Crystal & Space group & experiment & Theory & Cohesive energy E$_{coh}$ from diffusion quantum Monte Carlo [eV per atom] \\
\hline
Al$_{4}$CON$_{2}$ & Pmn2$_{1}$ & - & diffusion Monte Carlo on cohesion (with LDA's fixed nodes) & 5.82 \\
Na$_{4}$Ba$_{8}$IBr$_{3}$O$_{24}$ & Pm$\bar{3}$m & - & diffusion Monte Carlo on cohesion (with LDA's fixed nodes) & 3.87 \\
Sr$_{3}$PbSe$_{4}$ & Pm$\bar{3}$m & - & diffusion Monte Carlo on cohesion (with LDA's fixed nodes) & 4.24 \\
rutile-type ZrO$_{2}$ & - & ZrO2 (phase not stated): cohesive energy 7.7 eV per atom (heat of atomization, solid oxide) & diffusion Monte Carlo on cohesion (with LDA's fixed nodes) & 7.60 \\
Be$_{4}$P$_{2}$Te & I$\bar{4}$m2 & - & diffusion Monte Carlo on cohesion (with LDA's fixed nodes) & 3.57 \\
Te$_{3}$SeO$_{12}$ & R$\bar{3}$ & - & diffusion Monte Carlo on cohesion (with LDA's fixed nodes) & 3.13 \\
SiO$_{2}$ & Ibam & SiO2 (phase not stated): cohesive energy 1864.9 kJ/mol (standard enthalpy of atomization) & diffusion Monte Carlo on cohesion (with LDA's fixed nodes) & 6.50 \\
Mg5SeS4 & I4/mmm & - & diffusion Monte Carlo on cohesion (with LDA's fixed nodes) & 3.85 \\
CO$_{2}$ & Pbcn & - & diffusion Monte Carlo on cohesion (with LDA's fixed nodes) & 5.72 \\
AlSbO$_{4}$ & R32 & - & diffusion Monte Carlo on cohesion (with LDA's fixed nodes) & 4.95 \\
Be$_{2}$(BO$_{3}$)F & R32 & - & diffusion Monte Carlo on cohesion (with LDA's fixed nodes) & 6.21 \\
MgSiF6 & R-3 & - & diffusion Monte Carlo on cohesion (with LDA's fixed nodes) & 5.11 \\
MgAl$_{2}$SiC$_{3}$ & Pnma & - & diffusion Monte Carlo on cohesion (with LDA's fixed nodes) & 5.31 \\
LiAsF$_{6}$ & R$\bar{3}$ & - & diffusion Monte Carlo on cohesion (with LDA's fixed nodes) & 3.86 \\
rutile MgF$_{2}$ & P4$_{2}$/mnm & cohesive energy 1471 kJ/mol (atomization energy of the solid, per formula unit) & diffusion Monte Carlo on cohesion (with LDA's fixed nodes) & 4.99 \\
O-form P$_{2}$O$_{5}$ & - & P4O10 (phase not stated): cohesive energy 6734.3 kJ/mol (enthalpy of atomisation at 298 K) & diffusion Monte Carlo on cohesion (with LDA's fixed nodes) & 5.11 \\